Calculated properties

At the r2SCAN-D4/SMD//B3LYP-D4 level, the aqueous cleavage of the Si-N bond of Si(NH2)3-N(CH3)SiH3 (a cluster model of SiCN) by H3PO4 (3 further explicit waters, etchant at 1 mol/L, associative path) (remark: this method missed its lab check; the change with temperature is unreliable; probably overstates the barrier, as another protonated group would leave first; ωB97M-V's Si-N barriers are far below those from measured etch rates) shows a common logarithm of the transition-state theory (TST) rate per bond per second in 1 molar etchant at 80 °C of 6.3 and a common logarithm of the transition-state theory (TST) rate per bond per second in 1 molar etchant at 160 °C of 7.4.

According to LC-ωPBE-D3(BJ)/SMD//B3LYP-D4, the attack of H3PO4(aq) that breaks the Si–N bond of Si(NH2)2(OH)-NHSiH3 (a cluster representing silicon nitride) (microsolvated by 2 extra waters, 1 mol/L etchant, associative route) (remark: this method missed its lab check; the change with temperature is unreliable; probably overstates the barrier, as another protonated group would leave first; another path, with a much lower barrier, may be taken instead; ωB97M-V's Si-N barriers are far below those from measured etch rates) has a common logarithm of the transition-state theory (TST) rate per bond per second in 1 molar etchant at 80 °C of 7.0 and a common logarithm of the transition-state theory (TST) rate per bond per second in 1 molar etchant at 160 °C of 8.0.

At the DLPNO-CCSD(T)/CBS//B3LYP-D4 plus ωB97M-V/SMD solvation level, the aqueous cleavage of the Si-N bond of SiF2-NH in the ring SiF2NH(SiH2NH) (a cluster model of silicon nitride) by HF (3 further explicit waters, etchant at 1 mol/L, associative path) (remark: this method missed its lab check; the change with temperature is unreliable; ωB97M-V's Si-N barriers are far below those from measured etch rates) shows a common logarithm of the transition-state theory (TST) rate per bond per second in 1 molar etchant at 80 °C of 5.7.

According to PBE0-D3(BJ)/SMD//B3LYP-D4, oxalic acid cleavage of the Al-N bond in Al(OH)2(H2O)-NHAl(OH)2(H2O), a cluster model of AlN, in aqueous solution (3 additional explicit water molecules, 1 M etchant, pathway in which the metal first binds the incoming group) (remark: this method missed its lab check; the change with temperature is unreliable; the metal has fewer neighbors than in many solids, so may react far more easily than its film; the metal may hold too few waters; ωB97M-V's barriers on metals are below measured ones; forms with a further bridge, which can be much lower, were left out) has a common logarithm of the transition-state theory (TST) rate per bond per second in 1 molar etchant at 80 °C of 1.6.

At the DLPNO-CCSD(T)/CBS//B3LYP-D4 plus ωB97M-V/SMD solvation level, the aqueous cleavage of the Si-Si bond of Si(SiH3)F2-SiH3 (a cluster model of silicon) by F⁻ (2 further explicit waters, etchant at 1 mol/L, associative path) (remark: this method missed its lab check; the change with temperature is unreliable) shows a common logarithm of the transition-state theory (TST) rate per bond per second in 1 molar etchant at 80 °C of 3.4.

According to PBE0-D3(BJ)/SMD//B3LYP-D4, Si-N bond breaking by H2O (aqueous, Si3N4 cluster model Si(OH)3-NHSiH3) (1 extra explicit H2O, pure water, associative mechanism) (remark: this method missed its lab check; the change with temperature is unreliable; ωB97M-V's Si-N barriers are far below those from measured etch rates) has a log10 of the per-bond transition state theory rate in s⁻¹ at 80 °C in pure H2O of -2.1 and a log10 of the per-bond transition state theory rate in s⁻¹ at 160 °C in pure H2O of -0.9.

At the r2SCAN-D4/SMD//B3LYP-D4 level, the aqueous cleavage of the B-O bond of B(OH)F-OSi(OH)3 (a cluster model of borosilicate glass) by two HF (3 further explicit waters, etchant at 1 mol/L, its parts already together, associative path) (remark: this method missed its lab check; the change with temperature is unreliable; rough, as its top isn't a saddle; a lower path may exist) shows a lg(k/s⁻¹) per bond from Eyring theory at 80 °C and c(preassociated etchant) = 1 mol/L of 6.5.

According to r2SCAN-D4/SMD//B3LYP-D4, the aqueous cleavage of the Si-O bond of Si(CH3)(OH)2-OSiH3 (a cluster model of a low-k organosilicate) by acid hydrolysis with H3O⁺ (1 further explicit water, etchant at 1 mol/L, associative path) (remark: this method missed its lab check; the change with temperature is unreliable; with so few waters the barrier may be far off) has a common logarithm of the transition-state theory (TST) rate per bond per second in 1 molar etchant at 80 °C of -0.9 and a common logarithm of the transition-state theory (TST) rate per bond per second in 1 molar etchant at 160 °C of 0.3.

At the ωB97M-V/C-PCM//B3LYP-D4 level, Si-H scission by HF (aq., Si(SiH3)3-H cluster for Si) (microsolvated by 6 extra waters, 1 mol/L etchant, associative route) (remark: this method missed its lab check; the change with temperature is unreliable) shows a common logarithm of the transition-state theory (TST) rate per bond per second in 1 molar etchant at 80 °C of -4.5.

At the r2SCAN-D4/SMD//B3LYP-D4 level, water-induced Ge–Si bond scission in aqueous Ge(SiH3)(OH)2-SiH3 (a molecular model of SiGe) (+4 explicit H2O, pure H2O, associative) (remark: this method missed its lab check; the change with temperature is unreliable; ωB97M-V's barriers for Ge and SiGe are far above those from measured etch rates) shows a log10 of the per-bond transition state theory rate in s⁻¹ at 80 °C in pure H2O of -9.5 and a log10 of the per-bond transition state theory rate in s⁻¹ at 160 °C in pure H2O of -7.2.

At the PBE0-D3(BJ)/SMD//B3LYP-D4 level, the wet-chemical oxidation of silicon by an aqueous HF/H2O2 mixture as modeled at the Si-Si bond of the SiH(SiH3)F-SiH3 cluster (3 extra explicit H2O, preassociated etchant at 1 mol/L, multistep oxidation) (remark: this method missed its lab check; the change with temperature is unreliable) shows a lg(k/s⁻¹) per bond from Eyring theory at 80 °C and c(preassociated etchant) = 1 mol/L of 0.5.

At the r2SCAN-D4/SMD//B3LYP-D4 level, Si–N bond cleavage in the silicon nitride cluster model Si(OH)F2-NHSiH3 by HF with HCl in aqueous solution (1 M pre-complexed etchant, +3 explicit H2O, associative route) (remark: this method missed its lab check; the change with temperature is unreliable; ωB97M-V's Si-N barriers are far below those from measured etch rates) shows a lg(k/s⁻¹) per bond from Eyring theory at 80 °C and c(preassociated etchant) = 1 mol/L of 5.4.

At the r2SCAN-D4/SMD//B3LYP-D4 level, silicon cluster Si(SiH3)F2-H: Si-H cleavage by aqueous OH⁻ with N(CH3)4⁺ (1 M pre-complexed etchant, +3 explicit H2O, associative route) (remark: this method missed its lab check; the change with temperature is unreliable; another path, with a much lower barrier, may be taken instead) shows a lg(k/s⁻¹) per bond from Eyring theory at 80 °C and c(preassociated etchant) = 1 mol/L of 5.6.

According to r2SCAN-D4/SMD//B3LYP-D4, the aqueous cleavage of the Ge-O bond of Ge(OGeH3)(OH)2-OGeH3 (a cluster model of GeO2) by H2O2 (keeping its O-O bond) (3 further explicit waters, etchant at 1 mol/L, associative path) (remark: this method missed its lab check; the change with temperature is unreliable) has a common logarithm of the transition-state theory (TST) rate per bond per second in 1 molar etchant at 80 °C of 5.2.

At the ωB97M-V/C-PCM//B3LYP-D4 level, H3PO4-mediated Si–O bond scission in the SiO2 model cluster Si(OSiH3)(OH)2-OSiH3 in water (microsolvated by 6 extra waters, 1 mol/L etchant, associative route) (remark: this method missed its lab check; the change with temperature is unreliable) shows a common logarithm of the transition-state theory (TST) rate per bond per second in 1 molar etchant at 80 °C of -1.0 and a common logarithm of the transition-state theory (TST) rate per bond per second in 1 molar etchant at 160 °C of -0.6.

At the r2SCAN-D4/SMD//B3LYP-D4 level, H2SO4-mediated Zr–O bond scission in the ZrO2 model cluster Zr(OH)3-OZr(OH)3 in water (pathway with the new ligand coordinating to the metal first, 3 additional explicit waters, preformed etchant complex at 1 mol/L) (remark: this method missed its lab check; the metal has fewer neighbors than in many solids, so may react far more easily than its film; the metal may hold too few waters; ωB97M-V's barriers on metals are below measured ones; forms with a further bridge, which can be much lower, were left out) shows a lg(k/s⁻¹) per bond from Eyring theory at 25 °C and c(preassociated etchant) = 1 mol/L of 4.2.